Calculated properties

Within DFT-r2SCAN, an O atom (bonded to 4 In; 2.61 Å from the defect) at interstitial H (charge +1; as a hydroxyl; nearest metals Zn at 2.4 Å, In at 2.6 Å, In at 2.7 Å, In at 3.0 Å and In at 3.1 Å) in amorphous indium-zinc oxide (5:1 In:Zn) (remark: such values missed their lab check; a learned potential made the glass) is found to have a ¹⁷O quadrupole coupling constant (C_Q) of 3.51 MHz and an asymmetry η_Q of the quadrupole coupling tensor of 0.83.
aq. HO₂⁻ oxidation of Si(GeH₃)(OH)₂-GeH₃ (Si-Ge bond, cluster model for SiGe) (extra explicit H2O: 2, etchant: 1 mol/L, reaction type: multistep oxidation) was studied in B3LYP-D4/C-PCM (remark: this method missed its lab check; rough, as its top isn't a saddle; ωB97M-V's barriers for Ge and SiGe are far above those from measured etch rates), where its ΔG at 25 °C from the lower to the upper of the two points defining the ωB97M-V barrier equals 36.4 kJ mol⁻¹.
a Ge dangling bond (backed by two Si and one Ge) near the interface of SiO2 on relaxed Si0.25Ge0.75(001) (0.9 Å into the Si0.25Ge0.75 from interface 1, total charge -1, reaction: Ge-H + H in a bond of the channel → bare Ge + H2) was studied in r2SCAN + harmonic transition-state theory (remark: one path at one site in one model; the bonds that change differ from those named; only H's modes are counted; no tunnelling; the same calculation in HSE06 missed its lab check), where its k_f,H/k_f,D at 125 °C equals 1.6, its k_f,H/k_f,D at 400 °C equals 1.4, its ratio of reverse rate constants for H and D, k_r(H)/k_r(D), at 125 °C equals 1.9 and its ratio of reverse rate constants for H and D, k_r(H)/k_r(D), at 400 °C equals 1.8.
Within DFT-r2SCAN, the I interstitial in trigonal Ni₂Al₃ [P3̄m1] (another low-energy site, I coordinated by 6 Al and 4 Ni, host Al and Ni displaced off the lattice sites, 0.71 Å from the nearest ideal Al site) is found to have an I Bader charge of -0.72 e and an I Bader volume of 27.3 Å3.
Within harmonic transition-state theory on r2SCAN+rVV10//rev-vdW-DF2, the reaction SiH2I2* → SiHI2* + H* on Si-terminated tetragonal WSi2(112) precovered with 5.6 I per nm² (1.24 nm² cell) (remark: the same calculation in rev-vdW-DF2 missed its lab check on clean surfaces' barriers; the surface itself rearranges; the layer rearranges into a higher form than its reference, and a lower one may exist; the layer has a lower arrangement that the search missed; the barrier may be too high, as the path starts above the reactants' lowest state; may include a further rebuilding of the surface; a lower path, on which other bonds change too, may exist) is found to have a 300 °C reverse rate constant per site at unit coverages, log10(k/s⁻¹) of -7.1.
A Ta atom (in Cl4Ta; bonded to 4 Cl, and to 2 N of the surface) of reacted TaCl5 (split into Cl4Ta (on Al and N) and Cl (on Al)) on pristine AlN (101̄0) facet (adsorbed at a surface density of 1.08 × 10¹⁴ per cm²) was studied in r2SCAN ΔSCF on r2SCAN+rVV10 geometries (remark: its lab check passed, but had no case like this; its calibration, in a metal, may not carry over; other products may be lower; less sure for a transition metal in a compound), where its Ta 4f7/2 BE (vs. E_vac of the adsorbate-free surface, one-point calibration to experiment) equals 30.83 eV.
Within PBEsol on HSE06 geometries, a Cr atom occupying a Si lattice site in sinoite (Si₂N₂O) (charge +1, spin 1/2, about C1 symmetry, nucleus: Si with 1 O at 1.61 Å and 3 N at 1.71 to 1.76 Å, 3.07 Å from the atom with the most spin) (remark: the isotropic part lacks core polarization) is found to have a Fermi-contact hyperfine coupling a for silicon-29 of -14.1 MHz and an A_dip(²⁹Si) (A∥ = A_iso + 2A_dip) of -0.99 MHz.
The etch step (*C)2CF2 + H(g) → (*C)CHF2 + *C• (H• breaking the C-C back bond; once the site has reacted with 1 F2) on diamond(100)-(2×1):F, one F on each dimer atom (1.01 nm² surface cell) was studied in HSE06-D3(BJ)//r2SCAN+rVV10 (remark: not checked against measurements), where its ΔE_ads before reaction (negative if bound) equals -0.02 eV, its energy change from the separated reactants to the product equals -2.15 eV and its ΔE_rxn (separated reactants → product, most favourable site found) equals -2.83 eV.
Within ωB97X-V, the transition state of the gas-phase ligand exchange WH2(O)F2 + SiH4 → WH3(O)F + SiH3F (singlet path) is found to have an interatomic distance R(W-F) of the cleaving bond of 2.11 angstrom, a W–F Mayer BO (bond being broken) of 0.40, an interatomic distance R(Si-H) of the cleaving bond of 1.70 angstrom, a Si–H Mayer BO (bond being broken) of 0.44, an interatomic distance R(W-H) of the incipient bond of 1.81 angstrom and a Mayer bond index for the forming W-H bond of 0.51.
Within transition-state theory on RPBE with PBEsol's prefactor, a lone Au adatom at a square-microfaceted A step on Pd(111) (remark: the same calculation in r2SCAN+rVV10 missed its lab check on barriers; the slab's magnetism may be an artefact; only a scale, as the barrier is under 3 kT) is found to have an adatom jump rate per path on the terrace at 250 °C of 1.3e+11 s⁻¹ and an adatom jump rate per path on the terrace at 400 °C of 2.1e+11 s⁻¹.
Within DFT-r2SCAN, an excess Nb atom in non-crystalline W₃₉Si₂₃N₃₈ (relaxed from the largest voids, site-averaged) (remark: a learned potential made the glass) is found to have a Bader partial charge of niobium at the transition state of the lowest-activation-energy hop of 1.62 e, a Nb Bader volume in the transition state for the lowest-barrier migration hop of 13.7 Å3, a Nb magmom at the transition state of the easiest hop of 0.1 Bohr magnetons and a minimum Nb–neighbour separation at the saddle point of the most facile hop of 1.98 angstrom.
Within DFT-HSE06, Ga on Al's site next to Si on Al's site in theta-Al2O3 [C2/m] (in its lowest form at each charge) (remark: not checked against measurements) is found to have a (1+/1-) charge transition level above the VBM of 5.81 eV, a pressure coefficient of the energy separation from the VBM up to the (+1/-1) level of 18 meV/GPa and a rate of change with pressure of E_C − E_T for the (+1/-1) level of 27 meV/GPa.
Within optB86b-vdW on r2SCAN geometries, Pt migration by the vacancy mechanism in NbSi2 [P6222] (on Si's site, paired with a vacancy of Si, rich limits set by the pure elements or spontaneous vacancies, ignoring other compounds) (remark: the same calculation in r2SCAN missed its lab check; diffusion in real samples may be far faster) is found to have an activation energy of diffusion with equilibrium vacancies, Nb-rich of 2.16 eV and an activation energy of diffusion with equilibrium vacancies, Si-rich of 2.95 eV.
the transition state of the gas-phase ligand exchange SiH(CH3)2(N(CH3)2) + BH3 → SiH2(CH3)(N(CH3)2) + BH2CH3 (via the spin-singlet route) was studied in ωB97X-D3(BJ), where its magnitude of the imaginary wavenumber equals 275 cm-1, its Si–B bond length (additional bond between the reactants) equals 2.46 angstrom, its Mayer bond index of the additional Si–B bond joining the two reactants equals 0.20 and its overall charge on the first reactant's atoms by Hirshfeld (stockholder) partitioning equals 0.22 e.
interstitial H in amorphous SnO2 (156-atom sample no. 5) was studied in DD-PBE0 + transition-state theory with r2SCAN prefactors (remark: a learned potential made the glass; the activation energy is too high, to judge by measurements on In-Ga-Zn oxides), where its log₁₀(D / cm² s⁻¹) in charge state +1 at 100 °C equals -16.1, its log₁₀(D / cm² s⁻¹) in charge state +1 at 200 °C equals -13.0, its log₁₀(D / cm² s⁻¹) in charge state +1 at 300 °C equals -11.0 and its log₁₀(D / cm² s⁻¹) in charge state +1 at 400 °C equals -9.6.
Within r2SCAN on HSE06 geometries, Os on Hf's site in monoclinic HfO2 [P21/c] (charge +2, spin 1, about C1 symmetry, nucleus: O with 1 Os at 1.88 Å and 2 Hf at 2.22 to 2.26 Å, 1.88 Å from the atom with the most spin) is found to have a C_Q(¹⁷O) of -5.13 MHz and a spin-up minus spin-down electron count in the atom's Voronoi cell of 0.147 electrons.
An O atom (in C5H7O2; bonded to C, and to 2 La of the surface) of reacted acetylacetone (enol) (split into C5H7O2 (on La) and H (on O)) on clean (0001) surface of hexagonal La₂O₃ (adsorbed at a surface density of 0.83 × 10¹⁴ per cm²) was studied in r2SCAN ΔSCF on r2SCAN+rVV10 geometries (remark: its lab check passed, but had no case like this; the substrate's O line converged slowly; other products may be lower), where its initial-state component of the O 1s binding energy shift with respect to the substrate line equals 2.00 eV.
Within HSE06 on r2SCAN geometries, an In atom (bonded to 7 O; to 6 O without the defect; 3.99 Å from the defect) at interstitial H (charge -1; as H on metal; nearest metals In at 1.8 Å, In at 1.9 Å, In at 2.9 Å, In at 3.2 Å and In at 3.3 Å) in amorphous In-Ga oxide (In:Ga = 3:1) (remark: such values missed their lab check, which had only other elements; a learned potential made the glass; usually not the lowest form at this charge) is found to have a ¹¹⁵In nuclear quadrupole coupling constant (C_Q) of -182 MHz.
Gaᵢ migration in trigonal Ta₂N [P3̄1m] was studied in RPBE on r2SCAN geometries (remark: not checked against measurements), where its E_m in the (001) plane equals 1.57 eV, its migration energy for three-dimensional diffusion equals 2.75 eV, its transition-state solution energy of Ga, highest saddle, vs. elemental bulk Ga equals 7.07 eV, its energy of the true interstitial relative to the lowest-energy configuration, in which it occupies a host site equals 0.26 eV and its interstitial migration energy E_m along a path that never takes a substitutional site equals 1.31 eV.
A Ga atom (bonded to 4 O; 2.88 Å from the defect) at interstitial H (charge -1; as a hydroxyl; nearest metals Ga at 2.4 Å, In at 2.5 Å, In at 2.6 Å, Ga at 2.9 Å and In at 3.1 Å) in amorphous phase of In-Ga-Zn-O with 3:1:1 cation stoichiometry was studied in LAK on r2SCAN geometries (remark: such values missed their lab check; a learned potential made the glass; it may ionize in a larger cell; metals trap two of the electrons, and in HSE06 such forms are almost never as stable as charge +1; includes a lasting rearrangement of the glass), where its C_Q (e²qQ/h) of ⁷¹Ga equals -19.1 MHz.
the reaction SiH3N(CH3)2* → SiH2N(CH3)2* + H* on Si-terminated TaSi2(10-12) precovered with 7.9 Cl per nm² (1.53 nm² cell) was studied in harmonic transition-state theory on r2SCAN+rVV10//rev-vdW-DF2 (remark: the same calculation in rev-vdW-DF2 missed its lab check on clean surfaces' barriers; the layer has a lower arrangement that the search missed; the surface itself rearranges; the layer rearranges into a higher form than its reference, and a lower one may exist; may include a further rebuilding of the surface; any barrier to entering the layer is left out; may be too fast, as any rise to the separated fragments isn't counted), where its common logarithm of the reaction probability per surface collision from the gas phase at 300 °C, layer blocking not included equals -2.3.
Within r2SCAN-D4/SMD//B3LYP-D4, Si-C bond breaking by HF₂⁻ in the water-solvated Si(OH)₃-CH₃ cluster model of a low-permittivity organosilicate (explicit solvation by 2 further H2O, 1 mol dm⁻³ etchant, by an associative mechanism) (remark: this method missed its lab check) is found to have a Gibbs energy of activation at 25 °C taken as the largest increase from the reactants or any preceding minimum of 138.4 kJ mol⁻¹ and a log10 of the Eyring rate constant per bond (s⁻¹) at 25 °C and 1 M etchant of -11.5.
The C-N interstitial pair in cubic Co [Fm3̄m] (supercell with 108 lattice sites) was studied in RPBE on rescaled r2SCAN geometries (remark: not checked against measurements), where its E_bind for the most energetically favourable geometry found (positive if bound) equals -0.004 eV.
Within TASK on r2SCAN geometries, P-4m2 InAlP₂ doped with 1.4×10²¹ cm⁻³ Si (12.5% of the Al sites) (long-range-ordered alloy, regularly spaced neutral dopants, constrained to the pristine r2SCAN cell, no SO coupling) (remark: the same calculation in HSE06 missed its lab check; the Fermi level is uncertain; the sampled k-points may miss some valleys) is found to have an E_F − E_VBM of 2.692 eV.
A Zn atom (bonded to 5 O; to 6 O without the defect; 3.55 Å from the defect) at interstitial H (charge +1; as a hydroxyl; nearest metals Ga at 2.4 Å, Ga at 2.5 Å, Zn at 2.5 Å, Ga at 2.6 Å and Ga at 3.4 Å) in amorphous gallium-zinc oxide (2:1 Ga:Zn) was studied in LAK on r2SCAN geometries (remark: such values missed their lab check; a learned potential made the glass; includes a lasting rearrangement of the glass), where its ⁶⁷Zn C_Q equals -21.2 MHz.
A pair made of a B atom occupying a Si lattice site and the Li interstitial in quartz (SiO₂) [P3₂21] (charge +1, spin 1/2, about C1 symmetry, nucleus: O with 1 Si at 1.67 Å and 1 Li at 1.90 Å, with the most spin) was studied in DFT-HSE06, where its ¹⁷O Fermi contact term equals -44.4 MHz, its electron–nuclear dipolar coupling constant T for ¹⁷O (A∥ = A_iso + 2T) equals -133 MHz, its C_Q(¹⁷O) equals -15.4 MHz, its asymmetry of the EFG tensor equals 0.48, its spin-up minus spin-down electron count in the atom's Voronoi cell equals 0.897 electrons and its l = 0 projected spin population in the atom's PAW sphere equals 0.012 electrons.
Within r2SCAN+rVV10, the band of the O-H stretch of weakly hydrogen-bonded OH bonded to Ge and Hf (one mode per cell) at the reacting site after the step O-H* + HfCl4 → O-HfCl3* + HCl on Ge(100)-2×1 saturated with one OH and one H per dimer (OH groups aligned on one side of the row) (cell area 1.3 nm²) (remark: the product may have lower forms; rough for a hydrogen-bonded group) is found to have a band position with Morse anharmonic correction of 3438 cm-1.
an α-In₂Se₃-type In₂S₂Se monolayer ordered S-In-Se-In-S upward (in a form with sixfold metals and the middle anion centred (AbCaB), on its own relaxed lattice) was studied in DFT (LDA) (remark: not checked against measurements), where its relative energy with respect to the polar structure equals -105.48 meV per 5-atom cell.
The reaction Fe* + SiF4(g) → [1 Si in Fe's place, with 1 F adsorbed]* + FeF3(g) at a top Fe atom (originally bonded to 5 O) on adsorbate-free α-Fe₂O₃(011̄2) (1.35 nm² surface cell) was studied in rev-vdW-DF2//r2SCAN+rVV10 (remark: not checked against measurements; a state may be metastable), where its ΔE_rxn of the conversion equals 2.62 eV.
Within r2SCAN+rVV10, the etch step (*N)Si(OH)3 + H2O(g) + H2O(g) → *NH + H2O(g) + Si(OH)4(g) (H2O breaking the last Si-N back bond, with a second H2O as the proton's relay; once the site has reacted with 2 H2O) on amorphous Si₃N₄ substrate covered with NH₂ at 4.3 per nm² and NH at 4.3 per nm² (scission of the 1.71 Å bond at the Si with starting bonds Si-O 1.63, 1.64, 1.64 Å and Si-N 1.71 Å, in-plane cell area 1.16 nm²) (remark: not checked against measurements; its edge-sharing tetrahedra may be unusually reactive; one patch of a glass that a learned potential made; one site of one small amorphous model; the surface is metastable, as it has a lower form) is found to have an energy of the separated products relative to the separated reactants of 0.51 eV, a final-state energy relative to the separated reactants (products still adsorbed) of -1.29 eV and a ΔE for desorbing both volatile reaction products of 1.80 eV.
rutile TiO2 with 1 In for Ti and 1 Sb for Ti in 16 formula units (lowest arrangement found, stress-free, space group Cm) was studied in DFT-PBEsol (remark: not checked against measurements; the rutile cell can't hold a distortion that may lower it), where its lowest optical phonon frequency at q = 0 (48-atom cell, no non-analytic correction) equals 20 cm-1 and its highest optical phonon frequency at q = 0 (48-atom cell, no non-analytical correction) equals 796 cm-1.
wurtzite GaN with Ca on 8.33% of the cation sites and Ti on 8.33% of the cation sites ((0001) film at +2% biaxial strain, one quasi-random Ga40Ca4Ti4N48 cell, uniform polarization reversal through the layered hexagonal structure) was studied in DFT-PBEsol (remark: not checked against measurements), where its polarization switching barrier equals 334.8 meV per formula unit, its total energy change on polarization reversal with the dopant configuration frozen equals 8.5 meV per formula unit and its P_s = ΔP/2 along the c axis equals 119.6 μC/cm2.